Computed values

## Pt3In2 (#194), Ag_In center (site 2 of 3), 1/16 substitution
HSE results
ΔE_sub: 2.4 eV